Relaxed structures from a DFT study of Be on Si's site at the Si core of the basal 30° Shockley partial in SiC (P63mc)

They can include metastable forms and reference structures, such as a clean host or a free molecule. Learned potentials proposed many of the starting structures, and made any amorphous part.

The defect in the dipole's cell (BeC448Si447, charge -1, net moment 1 μB), relaxed in r2SCAN:
896
Lattice="19.1785 -20.1684 -0.681 18.2296 20.1684 0.7312 0 0 12.3107" pbc="T T T"
C 20.716 -0.31 0.019
Si 11.87 0.265 0.048
Si 17.15 0.311 0.036
Si 20.825 -2.197 0.139
C 15.398 -0.33 0.09
C 17.268 -17.957 0.187
Si 20.832 -17.333 0.192
C 20.887 -15.442 0.246
C 20.899 -5.352 0.245
Si 19.109 -4.727 0.232
C 19.056 -2.833 0.162
C 24.445 -2.797 0.193
Si 15.494 -2.219 0.196
Si 26.23 -2.09 0.203
C 15.552 -15.434 0.282
Si 19.111 -14.809 0.256
C 19.141 -12.913 0.289
C 24.502 -12.927 0.313
Si 15.583 -12.289 0.323
Si 20.925 -12.289 0.29
C 15.593 -10.404 0.325
C 20.933 -10.398 0.302
Si 17.369 -9.772 0.302
Si 22.714 -9.761 0.323
C 17.363 -7.879 0.285
C 22.707 -7.861 0.318
Si 15.583 -7.261 0.3
Si 20.92 -7.242 0.285
C 15.563 -5.375 0.273
Si 13.783 -4.756 0.313
Si 24.479 -4.686 0.281
C 13.743 -2.863 0.277
Si 10.25 -2.319 0.338
C 13.806 -12.903 0.364
C 10.257 -10.392 0.428
C 26.288 -10.404 0.384
Si 12.036 -9.777 0.376
Si 28.071 -9.766 0.45
C 12.033 -7.893 0.357
Si 10.253 -7.287 0.418
Si 26.285 -7.208 0.392
C 10.25 -5.414 0.422
C 26.281 -5.302 0.36
C 28.067 -7.856 0.475
Si 8.479 -4.786 0.496
Si 29.888 -4.691 0.538
C 8.486 -2.907 0.535
C 31.669 -5.349 0.592
C 29.931 -2.8 0.596
Si 4.997 -2.222 0.649
Si 8.667 0.247 0.591
C 3.219 -2.845 0.663
Si 31.737 -2.181 0.681
C 5.072 -0.327 0.747
C 31.853 -0.29 0.826
Si 3.323 0.312 0.774
Si 35.414 0.321 0.831
Si 30.08 0.35 0.837
C 3.424 2.202 0.871
Si 7.05 2.787 0.937
C 8.848 2.114 0.989
C 30.204 2.244 1.016
Si 33.734 2.844 0.954
C 7.09 4.685 0.995
Si 5.303 5.338 0.963
Si 7.112 7.861 1.04
Si 28.467 2.933 1.109
Si 10.699 5.297 1.122
Si 32.014 5.372 1.066
C 10.69 7.211 1.124
C 28.489 4.813 1.167
Si 26.713 5.411 1.241
C 26.709 7.295 1.235
Si 12.473 7.854 1.206
Si 28.488 7.899 1.174
C 12.465 9.753 1.215
Si 24.927 10.397 1.229
C 24.928 12.28 1.224
Si 12.47 12.927 1.245
C 24.996 2.257 1.325
C 12.499 4.683 1.26
C 23.182 4.754 1.328
Si 16.08 5.349 1.33
Si 21.408 5.371 1.347
C 16.053 7.246 1.285
C 21.384 7.265 1.312
Si 17.829 7.876 1.306
Si 23.156 7.894 1.286
C 17.818 9.765 1.293
C 23.15 9.776 1.267
Si 14.248 10.391 1.261
Si 19.597 10.399 1.293
C 14.252 12.291 1.28
C 19.603 12.293 1.299
Si 17.826 12.916 1.307
Si 23.158 12.907 1.27
C 17.851 14.805 1.337
C 23.173 14.791 1.3
Si 16.077 15.44 1.335
Si 21.409 15.431 1.335
Si 25.11 0.358 1.432
C 14.342 2.189 1.425
C 19.708 2.216 1.434
Si 12.526 2.786 1.356
Si 17.922 2.836 1.431
Si 23.231 2.863 1.378
C 17.867 4.726 1.362
C 16.129 17.335 1.395
Si 17.917 17.964 1.413
C 23.357 -0.292 1.542
Si 19.814 0.32 1.541
C 17.999 19.859 1.491
C 18.063 -0.321 1.58
Si 14.455 0.298 1.603
C 19.93 -17.959 1.716
Si 18.163 -17.329 1.734
C 16.396 -2.846 1.734
C 21.735 -2.82 1.7
Si 18.155 -2.209 1.689
Si 23.512 -2.175 1.691
C 12.665 -0.352 1.696
C 18.215 -15.439 1.79
Si 16.444 -14.806 1.82
Si 21.791 -14.815 1.795
C 21.819 -12.916 1.827
Si 18.251 -12.29 1.833
Si 23.606 -12.293 1.849
C 18.26 -10.401 1.839
Si 20.039 -9.767 1.838
C 14.695 -7.881 1.848
C 20.031 -7.871 1.825
Si 18.249 -7.252 1.817
C 18.227 -5.364 1.782
C 23.583 -5.335 1.821
Si 16.444 -4.739 1.794
Si 21.787 -4.714 1.778
C 27.201 -2.728 1.826
Si 12.83 -2.235 1.809
C 16.471 -12.912 1.853
Si 12.922 -12.278 1.913
C 12.928 -10.398 1.906
C 23.61 -10.397 1.869
Si 14.702 -9.773 1.867
Si 25.394 -9.758 1.913
C 25.388 -7.849 1.92
Si 12.914 -7.267 1.884
Si 23.599 -7.228 1.862
C 12.895 -5.38 1.868
Si 11.114 -4.759 1.944
Si 27.187 -4.65 1.905
Si 9.365 -9.777 1.975
C 9.362 -7.899 1.962
Si 7.589 -7.278 2.022
Si 28.964 -7.22 2.032
C 7.598 -5.401 2.045
C 28.973 -5.319 2.047
C 11.068 -2.832 1.951
Si 5.838 -4.751 2.104
Si 7.665 -2.26 2.117
Si 29.031 -2.156 2.125
Si 32.576 -4.717 2.153
C 5.876 -2.856 2.162
C 32.627 -2.822 2.219
Si 2.345 -2.209 2.213
C 7.826 -0.367 2.195
Si 34.423 -2.198 2.259
C 2.418 -0.313 2.29
Si 0.663 0.319 2.311
Si 6.024 0.287 2.276
C 29.218 -0.281 2.401
C 34.511 -0.304 2.357
Si 32.742 0.331 2.381
Si 27.584 0.551 2.434
C 6.125 2.174 2.443
Si 4.343 2.82 2.427
C 32.842 2.221 2.489
Si 31.084 2.858 2.55
C 4.394 4.713 2.485
Si 9.782 2.727 2.62
C 9.792 4.645 2.625
C 31.125 4.75 2.611
Si 8.001 5.31 2.558
C 8.008 7.221 2.584
C 27.606 2.365 2.703
Si 29.366 5.41 2.689
C 29.377 7.293 2.704
Si 9.793 7.851 2.652
C 9.787 9.755 2.679
Si 11.569 10.394 2.744
Si 25.842 2.919 2.829
C 25.826 4.793 2.804
Si 13.397 5.329 2.801
Si 24.055 5.396 2.849
C 13.376 7.231 2.761
C 24.043 7.283 2.824
Si 15.155 7.866 2.811
Si 20.495 7.884 2.848
Si 25.819 7.9 2.779
C 15.144 9.759 2.806
C 20.486 9.771 2.831
C 25.815 9.776 2.76
Si 16.925 10.395 2.829
Si 22.263 10.401 2.811
C 11.569 12.3 2.77
C 16.931 12.292 2.841
C 22.267 12.291 2.811
Si 15.15 12.918 2.828
Si 20.495 12.915 2.839
C 11.608 2.135 2.898
C 22.357 2.231 2.939
C 15.192 4.713 2.87
C 20.528 4.736 2.898
Si 18.748 5.36 2.893
C 18.721 7.255 2.852
C 15.175 14.809 2.858
C 20.515 14.802 2.869
Si 18.747 15.436 2.885
C 18.793 17.33 2.941
C 26.034 -0.26 3.033
C 17.04 2.206 2.98
Si 15.242 2.824 2.953
Si 20.581 2.846 2.959
C 15.406 -0.334 3.135
C 20.703 -0.311 3.101
Si 17.154 0.31 3.093
Si 22.455 0.335 3.054
C 19.052 -2.833 3.243
Si 20.82 -2.198 3.217
C 17.267 -17.956 3.263
Si 20.834 -17.333 3.267
C 20.888 -15.442 3.323
Si 19.112 -14.809 3.334
C 15.564 -5.376 3.348
C 20.897 -5.353 3.323
Si 19.107 -4.728 3.31
C 13.744 -2.867 3.334
C 24.445 -2.791 3.27
Si 15.495 -2.223 3.261
Si 26.233 -2.126 3.291
Si 11.794 0.254 3.297
C 15.552 -15.434 3.358
C 13.807 -12.904 3.44
C 19.141 -12.913 3.366
C 24.5 -12.924 3.39
Si 15.584 -12.289 3.399
Si 20.925 -12.289 3.367
C 15.593 -10.403 3.399
C 20.932 -10.398 3.38
Si 17.369 -9.772 3.379
Si 22.714 -9.762 3.401
C 12.034 -7.893 3.434
C 17.363 -7.879 3.361
C 22.706 -7.863 3.396
Si 15.584 -7.261 3.377
Si 20.92 -7.243 3.363
C 26.281 -5.302 3.437
Si 13.784 -4.758 3.385
Si 24.478 -4.689 3.358
C 10.257 -10.39 3.506
C 26.288 -10.404 3.462
Si 12.037 -9.776 3.452
Si 28.071 -9.766 3.527
Si 10.253 -7.288 3.486
Si 26.285 -7.21 3.469
C 10.248 -5.416 3.493
C 28.067 -7.856 3.553
Si 8.476 -4.791 3.584
Si 29.888 -4.693 3.618
C 8.475 -2.917 3.646
Si 10.23 -2.317 3.598
C 31.669 -5.348 3.67
C 3.219 -2.844 3.735
C 29.927 -2.794 3.681
Si 4.998 -2.222 3.718
Si 31.738 -2.183 3.763
C 5.082 -0.327 3.79
Si 3.327 0.312 3.831
Si 8.594 0.262 3.841
C 31.839 -0.29 3.913
Si 35.414 0.322 3.906
C 3.427 2.202 3.945
Si 30.076 0.359 3.974
Si 7.036 2.803 4.022
Si 33.734 2.845 4.029
Si 5.299 5.343 4.041
C 8.812 2.138 4.085
C 30.197 2.243 4.098
C 7.082 4.695 4.074
Si 32.015 5.372 4.142
Si 7.111 7.861 4.117
C 10.219 -0.507 4.16
Si 28.467 2.927 4.227
C 28.484 4.803 4.245
Si 10.701 5.297 4.197
C 10.691 7.211 4.2
C 12.504 4.688 4.331
Si 26.711 5.413 4.322
C 26.71 7.295 4.313
Si 12.474 7.853 4.283
Si 28.488 7.903 4.251
C 12.465 9.753 4.293
C 23.15 9.777 4.345
Si 14.248 10.391 4.339
Si 24.927 10.398 4.306
C 24.929 12.281 4.3
Si 12.47 12.927 4.323
Si 23.158 12.908 4.345
C 24.994 2.26 4.401
Si 12.539 2.796 4.427
C 17.865 4.725 4.44
C 23.182 4.755 4.405
Si 16.078 5.348 4.408
Si 21.407 5.372 4.424
C 16.052 7.245 4.363
C 21.384 7.265 4.39
Si 17.829 7.876 4.384
Si 23.155 7.895 4.364
C 17.818 9.765 4.371
Si 19.597 10.399 4.371
C 14.252 12.292 4.358
C 19.603 12.293 4.377
Si 17.826 12.916 4.385
C 17.851 14.805 4.415
C 23.174 14.792 4.373
Si 16.078 15.44 4.412
Si 21.409 15.431 4.41
Si 25.103 0.367 4.525
C 14.359 2.191 4.497
C 19.705 2.215 4.514
Si 17.919 2.834 4.51
Si 23.224 2.864 4.456
C 16.13 17.335 4.47
Si 17.918 17.964 4.49
C 23.356 -0.29 4.604
Si 19.803 0.319 4.622
C 17.999 19.86 4.568
C 18.044 -0.32 4.661
Si 14.54 0.297 4.666
C 19.932 -17.96 4.793
Si 18.164 -17.33 4.81
C 16.385 -2.842 4.813
C 21.733 -2.821 4.776
Si 18.147 -2.209 4.768
Si 23.507 -2.174 4.769
C 12.849 -0.367 4.753
C 18.215 -15.439 4.867
Si 16.444 -14.806 4.897
Si 21.788 -14.811 4.873
C 16.471 -12.912 4.93
C 21.817 -12.914 4.905
Si 18.251 -12.29 4.91
Si 23.606 -12.293 4.928
C 18.26 -10.401 4.917
C 23.61 -10.397 4.947
Si 14.707 -9.778 4.944
Si 20.039 -9.767 4.916
C 14.706 -7.893 4.925
C 20.03 -7.871 4.903
Si 18.247 -7.252 4.895
Si 23.598 -7.229 4.939
C 12.929 -5.419 4.945
C 18.223 -5.364 4.861
C 23.582 -5.336 4.897
Si 16.438 -4.737 4.873
Si 21.785 -4.716 4.855
C 27.194 -2.734 4.906
Si 12.876 -2.261 4.883
Si 12.924 -12.276 4.99
C 12.929 -10.396 4.984
Si 25.394 -9.759 4.991
C 9.365 -7.891 5.041
C 25.388 -7.849 4.998
Si 12.931 -7.287 4.961
Si 11.155 -4.838 5.019
Si 27.186 -4.657 4.985
C 11.168 -3.009 5.021
Si 9.366 -9.773 5.054
Si 7.588 -7.279 5.102
Si 28.964 -7.222 5.109
C 7.59 -5.406 5.125
C 28.972 -5.32 5.126
Si 5.828 -4.757 5.183
Si 32.579 -4.72 5.231
C 5.843 -2.87 5.242
Si 7.602 -2.252 5.198
Si 29.018 -2.145 5.216
C 32.632 -2.825 5.293
Si 2.352 -2.209 5.29
Si 34.428 -2.199 5.335
C 7.614 -0.358 5.295
C 2.436 -0.313 5.366
C 34.519 -0.305 5.429
Si 0.671 0.318 5.387
Si 5.928 0.303 5.367
C 29.155 -0.26 5.498
Si 32.761 0.332 5.455
C 6.101 2.188 5.523
Si 4.332 2.832 5.507
C 32.845 2.222 5.563
Si 31.09 2.862 5.632
C 4.388 4.72 5.564
Si 8.003 5.311 5.635
Si 9.801 2.74 5.687
C 9.798 4.652 5.702
C 31.126 4.752 5.687
C 8.008 7.222 5.662
Si 9.793 7.85 5.73
C 27.59 2.373 5.781
Si 29.37 5.418 5.764
C 13.375 7.229 5.839
C 29.378 7.296 5.778
C 9.787 9.755 5.756
C 25.816 9.779 5.837
Si 11.569 10.394 5.822
C 11.569 12.3 5.848
C 10.245 -0.515 5.9
Si 25.837 2.926 5.909
C 25.822 4.798 5.883
Si 13.395 5.326 5.882
Si 24.053 5.398 5.928
C 18.722 7.255 5.93
C 24.042 7.285 5.902
Si 15.155 7.866 5.889
Si 20.496 7.884 5.926
Si 25.819 7.902 5.857
C 15.143 9.759 5.884
C 20.486 9.771 5.909
Si 16.925 10.394 5.907
Si 22.263 10.402 5.888
C 16.931 12.291 5.919
C 22.268 12.292 5.889
Si 15.151 12.917 5.906
Si 20.495 12.915 5.916
C 15.177 14.808 5.936
C 20.517 14.803 5.946
C 11.639 2.154 5.957
C 22.361 2.23 6.018
Si 15.239 2.822 6.034
Si 20.582 2.846 6.038
C 15.191 4.713 5.951
C 20.529 4.736 5.976
Si 18.749 5.36 5.971
Si 18.748 15.437 5.962
C 18.796 17.332 6.019
C 25.945 -0.285 6.069
Si 22.46 0.334 6.13
Si 27.587 0.554 6.148
C 17.037 2.206 6.063
C 15.398 -0.33 6.246
C 20.709 -0.312 6.176
Si 11.87 0.265 6.204
Si 17.151 0.311 6.192
C 17.268 -17.956 6.339
Si 20.832 -17.333 6.347
C 19.053 -2.834 6.318
C 24.431 -2.801 6.348
Si 20.821 -2.199 6.295
C 15.552 -15.434 6.435
C 20.887 -15.442 6.401
Si 19.111 -14.809 6.412
C 19.141 -12.913 6.444
Si 20.925 -12.289 6.446
C 17.363 -7.879 6.441
Si 20.92 -7.243 6.441
C 15.563 -5.375 6.429
C 20.897 -5.353 6.401
Si 19.107 -4.728 6.387
Si 24.474 -4.695 6.437
C 13.744 -2.863 6.433
Si 15.494 -2.219 6.351
Si 26.209 -2.137 6.364
C 13.806 -12.903 6.518
C 24.502 -12.927 6.468
Si 15.584 -12.289 6.478
C 15.593 -10.403 6.48
C 20.932 -10.398 6.458
C 26.288 -10.404 6.539
Si 12.037 -9.776 6.531
Si 17.369 -9.772 6.457
Si 22.714 -9.762 6.479
C 12.033 -7.893 6.512
C 22.706 -7.862 6.474
Si 15.583 -7.261 6.455
Si 26.285 -7.21 6.548
C 26.28 -5.301 6.517
Si 13.783 -4.756 6.468
Si 10.25 -2.319 6.493
C 10.257 -10.391 6.583
Si 28.071 -9.767 6.605
C 28.067 -7.856 6.63
Si 10.253 -7.287 6.573
C 10.25 -5.414 6.577
C 31.672 -5.35 6.747
Si 8.479 -4.786 6.651
Si 29.892 -4.695 6.695
C 8.487 -2.907 6.69
Si 8.667 0.247 6.747
C 3.218 -2.844 6.818
C 29.938 -2.8 6.751
Si 4.996 -2.222 6.804
Si 31.75 -2.189 6.837
C 5.072 -0.327 6.902
Si 3.322 0.312 6.929
C 31.88 -0.296 6.978
Si 35.416 0.321 6.983
C 3.424 2.203 7.026
Si 30.14 0.345 7.053
C 8.848 2.114 7.144
Si 7.05 2.787 7.092
Si 33.735 2.845 7.109
Si 5.303 5.338 7.118
C 30.203 2.243 7.173
C 7.09 4.685 7.15
Si 32.015 5.373 7.222
Si 7.112 7.861 7.195
Si 28.479 2.968 7.304
C 28.491 4.827 7.319
Si 10.699 5.297 7.278
C 10.691 7.211 7.279
Si 28.489 7.901 7.33
C 12.499 4.683 7.415
Si 26.711 5.416 7.402
C 16.053 7.246 7.44
C 26.709 7.297 7.39
Si 12.473 7.854 7.361
Si 23.156 7.894 7.443
C 12.465 9.753 7.37
C 17.818 9.765 7.448
C 23.15 9.776 7.423
Si 14.248 10.391 7.416
Si 19.597 10.399 7.449
Si 24.927 10.397 7.385
C 14.253 12.291 7.435
C 24.928 12.28 7.379
Si 12.471 12.926 7.401
Si 23.158 12.908 7.425
C 25.001 2.252 7.483
Si 12.526 2.786 7.511
Si 23.229 2.862 7.538
C 17.867 4.726 7.518
C 23.184 4.753 7.484
Si 16.08 5.349 7.485
Si 21.408 5.371 7.503
C 21.385 7.264 7.468
Si 17.83 7.876 7.461
C 19.603 12.293 7.455
Si 17.826 12.916 7.462
C 17.851 14.805 7.492
C 23.173 14.791 7.455
Si 16.078 15.44 7.49
Si 21.409 15.431 7.491
C 16.13 17.335 7.548
Si 25.082 0.352 7.621
C 14.342 2.189 7.581
C 19.709 2.216 7.592
Si 17.923 2.836 7.588
Si 17.918 17.964 7.567
C 18 19.86 7.644
C 18.064 -0.321 7.737
C 23.348 -0.297 7.697
Si 19.815 0.32 7.702
Si 18.155 -2.21 7.846
Si 14.456 0.298 7.759
C 19.929 -17.959 7.871
Si 18.163 -17.33 7.889
C 18.215 -15.439 7.945
C 18.227 -5.364 7.939
Si 21.784 -4.716 7.934
C 16.396 -2.846 7.89
C 21.732 -2.822 7.856
Si 23.506 -2.18 7.855
C 12.665 -0.352 7.851
Si 16.444 -14.807 7.976
Si 21.791 -14.815 7.95
C 16.471 -12.913 8.008
C 21.819 -12.916 7.982
Si 18.251 -12.29 7.988
Si 23.606 -12.293 8.005
C 18.26 -10.401 7.995
C 23.61 -10.397 8.024
Si 14.702 -9.772 8.022
Si 20.039 -9.767 7.994
C 14.695 -7.881 8.003
C 20.031 -7.871 7.982
Si 12.914 -7.267 8.039
Si 18.249 -7.252 7.973
Si 23.598 -7.228 8.018
C 12.895 -5.38 8.024
C 23.582 -5.335 7.978
Si 16.444 -4.739 7.95
C 27.207 -2.722 7.977
Si 12.83 -2.235 7.964
Si 12.923 -12.278 8.068
C 12.928 -10.398 8.062
Si 9.365 -9.777 8.132
Si 25.394 -9.759 8.069
C 9.362 -7.899 8.118
C 25.388 -7.849 8.076
Si 11.114 -4.759 8.1
Si 27.191 -4.651 8.062
C 11.068 -2.832 8.107
Si 7.589 -7.278 8.178
Si 28.965 -7.221 8.188
C 7.598 -5.401 8.2
C 28.975 -5.319 8.203
Si 5.838 -4.751 8.26
Si 32.578 -4.719 8.311
C 5.875 -2.856 8.317
Si 7.665 -2.26 8.272
Si 29.054 -2.156 8.297
C 32.631 -2.825 8.375
Si 2.345 -2.209 8.368
Si 34.427 -2.199 8.415
C 7.826 -0.367 8.35
C 2.417 -0.314 8.445
Si 6.024 0.287 8.431
C 34.524 -0.305 8.51
Si 0.662 0.319 8.466
Si 32.762 0.33 8.547
Si 27.646 0.548 8.518
C 29.286 -0.295 8.594
C 6.125 2.174 8.598
C 32.847 2.221 8.642
Si 4.342 2.82 8.582
C 4.394 4.713 8.641
Si 31.089 2.859 8.72
Si 8.001 5.31 8.714
C 8.008 7.221 8.739
Si 9.782 2.727 8.775
C 9.792 4.645 8.781
C 31.127 4.751 8.765
Si 9.793 7.851 8.808
C 9.787 9.755 8.834
C 27.627 2.368 8.866
Si 29.368 5.413 8.854
C 13.376 7.231 8.916
C 29.378 7.295 8.859
Si 25.82 7.899 8.937
C 25.816 9.776 8.916
Si 11.569 10.394 8.9
C 11.569 12.3 8.925
Si 25.86 2.911 8.996
C 15.192 4.713 9.025
C 25.83 4.789 8.959
Si 13.397 5.329 8.956
Si 18.749 5.36 9.049
Si 24.059 5.393 9.007
C 18.722 7.255 9.007
C 24.044 7.281 8.98
Si 15.155 7.866 8.967
Si 20.496 7.883 9.004
C 15.144 9.759 8.962
C 20.486 9.77 8.986
Si 16.926 10.395 8.984
Si 22.263 10.401 8.966
C 16.931 12.291 8.997
C 22.267 12.29 8.967
Si 15.151 12.917 8.984
Si 20.495 12.915 8.994
C 15.177 14.808 9.014
C 20.515 14.802 9.024
Si 18.747 15.436 9.04
C 11.608 2.135 9.053
C 17.04 2.206 9.136
C 22.362 2.23 9.097
Si 15.242 2.824 9.109
Si 20.585 2.845 9.116
C 20.53 4.735 9.054
C 18.793 17.33 9.097
C 26.068 -0.246 9.169
Si 17.155 0.31 9.25
Si 22.468 0.335 9.225
C 15.407 -0.334 9.291
C 20.711 -0.31 9.26
C 17.269 -17.957 9.418
Si 20.833 -17.334 9.423
C 19.054 -2.833 9.399
C 24.452 -2.786 9.423
Si 15.495 -2.222 9.416
Si 20.823 -2.197 9.377
C 15.553 -15.434 9.514
C 20.887 -15.443 9.479
Si 19.111 -14.81 9.489
C 19.141 -12.914 9.522
C 24.5 -12.924 9.546
Si 20.925 -12.29 9.523
C 20.932 -10.398 9.535
Si 17.369 -9.772 9.534
C 17.363 -7.879 9.517
Si 15.584 -7.261 9.532
Si 20.92 -7.242 9.519
C 15.564 -5.376 9.503
C 20.898 -5.353 9.48
Si 13.784 -4.758 9.541
Si 19.108 -4.727 9.467
Si 24.482 -4.685 9.515
C 13.744 -2.867 9.49
Si 26.245 -2.114 9.451
Si 11.794 0.254 9.452
C 13.807 -12.903 9.596
Si 15.584 -12.289 9.555
C 15.593 -10.404 9.555
C 26.288 -10.404 9.617
Si 12.036 -9.777 9.607
Si 22.714 -9.762 9.557
C 12.034 -7.893 9.59
C 22.706 -7.862 9.552
Si 10.253 -7.289 9.642
Si 26.286 -7.207 9.625
C 10.248 -5.417 9.648
C 26.283 -5.3 9.592
C 10.257 -10.391 9.662
Si 28.071 -9.766 9.683
C 28.067 -7.856 9.708
Si 8.476 -4.792 9.74
C 31.671 -5.351 9.826
Si 29.891 -4.694 9.779
C 8.474 -2.917 9.801
C 29.935 -2.806 9.841
Si 10.23 -2.317 9.753
C 3.219 -2.844 9.89
Si 4.998 -2.222 9.873
Si 31.743 -2.181 9.922
C 5.081 -0.327 9.946
Si 3.326 0.312 9.987
Si 8.594 0.262 9.996
C 31.872 -0.292 10.068
Si 35.417 0.321 10.065
C 3.426 2.202 10.101
Si 30.1 0.345 10.166
C 8.812 2.138 10.24
Si 7.036 2.803 10.177
Si 33.735 2.844 10.188
C 7.082 4.695 10.229
Si 5.299 5.343 10.196
C 10.219 -0.507 10.315
C 30.213 2.241 10.255
Si 32.015 5.372 10.3
Si 7.111 7.861 10.273
Si 28.47 2.905 10.417
C 28.49 4.799 10.399
Si 10.701 5.297 10.352
C 10.691 7.211 10.355
Si 12.474 7.853 10.439
Si 28.487 7.901 10.408
C 12.465 9.753 10.448
C 12.504 4.688 10.486
Si 26.717 5.406 10.483
C 16.053 7.245 10.518
C 21.385 7.264 10.545
C 26.71 7.292 10.468
Si 17.829 7.875 10.539
Si 23.156 7.894 10.521
C 17.818 9.765 10.526
C 23.15 9.776 10.5
Si 14.249 10.391 10.494
Si 19.597 10.398 10.526
Si 24.928 10.397 10.462
C 14.253 12.291 10.513
C 19.603 12.292 10.533
C 24.929 12.281 10.456
Si 12.471 12.926 10.479
Si 17.826 12.916 10.54
Si 23.159 12.908 10.501
C 23.174 14.792 10.528
C 25.007 2.26 10.559
Si 12.539 2.796 10.582
Si 23.24 2.861 10.614
C 17.866 4.725 10.595
C 23.185 4.752 10.561
Si 16.079 5.348 10.563
Si 21.41 5.37 10.58
C 17.851 14.805 10.57
Si 16.078 15.44 10.568
Si 21.409 15.431 10.566
C 16.13 17.334 10.628
Si 17.918 17.964 10.646
Si 25.177 0.37 10.722
C 14.359 2.191 10.653
C 19.707 2.215 10.669
Si 17.92 2.834 10.666
C 18.001 19.859 10.725
C 18.046 -0.319 10.816
C 23.394 -0.284 10.765
Si 14.54 0.297 10.821
Si 19.807 0.319 10.779
C 19.932 -17.96 10.949
C 21.742 -2.817 10.931
Si 18.148 -2.208 10.924
Si 23.522 -2.167 10.931
C 12.849 -0.367 10.908
Si 18.164 -17.331 10.967
C 18.215 -15.44 11.023
Si 21.788 -14.811 11.029
C 18.224 -5.363 11.016
Si 16.439 -4.737 11.028
Si 21.79 -4.712 11.011
C 16.386 -2.842 10.969
Si 12.875 -2.261 11.038
Si 16.444 -14.807 11.054
C 16.471 -12.912 11.086
C 21.817 -12.914 11.06
Si 12.922 -12.278 11.146
Si 18.25 -12.29 11.066
Si 23.606 -12.293 11.083
C 12.929 -10.397 11.139
C 18.26 -10.401 11.072
C 23.61 -10.397 11.102
Si 14.707 -9.778 11.1
Si 20.039 -9.767 11.071
Si 25.394 -9.758 11.146
C 14.706 -7.894 11.08
C 20.03 -7.871 11.059
Si 12.931 -7.287 11.117
Si 18.247 -7.252 11.051
Si 23.6 -7.226 11.094
C 12.928 -5.419 11.101
C 23.585 -5.334 11.053
Si 27.188 -4.646 11.141
C 27.2 -2.731 11.057
Si 9.366 -9.774 11.209
C 9.365 -7.892 11.196
C 25.389 -7.848 11.153
Si 11.155 -4.838 11.174
C 11.168 -3.009 11.176
Si 7.588 -7.28 11.257
Si 28.964 -7.221 11.265
C 7.59 -5.406 11.281
C 28.972 -5.322 11.282
Si 5.828 -4.757 11.338
Si 32.578 -4.719 11.388
C 5.843 -2.87 11.397
Si 7.602 -2.252 11.354
Si 2.352 -2.209 11.446
Si 29.021 -2.105 11.368
C 32.632 -2.826 11.453
Si 34.426 -2.199 11.493
C 7.614 -0.358 11.45
C 2.436 -0.313 11.522
Si 0.671 0.317 11.545
Si 5.928 0.303 11.522
C 29.163 -0.259 11.627
C 34.523 -0.306 11.591
Si 32.761 0.329 11.618
C 6.1 2.188 11.679
C 32.849 2.221 11.722
Si 4.332 2.832 11.663
C 4.388 4.72 11.719
Si 9.8 2.74 11.843
Si 31.092 2.86 11.789
C 31.128 4.753 11.844
Si 8.003 5.311 11.791
C 8.008 7.222 11.817
C 27.602 2.339 11.938
C 9.797 4.652 11.857
Si 29.366 5.41 11.921
C 29.377 7.293 11.935
Si 9.793 7.85 11.885
C 9.787 9.754 11.912
C 25.823 4.792 12.039
Si 13.395 5.326 12.037
C 13.375 7.229 11.995
Si 15.155 7.865 12.045
Si 25.82 7.899 12.012
C 15.143 9.758 12.04
C 25.817 9.778 11.993
Si 11.569 10.394 11.978
Si 22.263 10.402 12.043
C 11.569 12.3 12.003
C 22.268 12.292 12.044
C 10.245 -0.515 12.056
Be 27.612 0.564 12.056
C 11.639 2.154 12.112
Si 25.879 2.902 12.065
C 15.191 4.713 12.106
C 20.53 4.736 12.131
Si 18.75 5.36 12.126
Si 24.06 5.394 12.083
C 18.722 7.255 12.085
C 24.043 7.283 12.057
Si 20.496 7.883 12.081
C 20.486 9.771 12.064
Si 16.925 10.394 12.062
C 16.931 12.291 12.074
Si 15.151 12.917 12.062
Si 20.495 12.915 12.072
C 15.177 14.808 12.092
C 20.517 14.803 12.101
Si 18.748 15.437 12.118
C 17.037 2.206 12.217
C 22.363 2.23 12.171
Si 15.239 2.823 12.189
Si 20.586 2.845 12.191
C 18.796 17.332 12.175
C 26.028 -0.26 12.27
Si 22.476 0.334 12.284
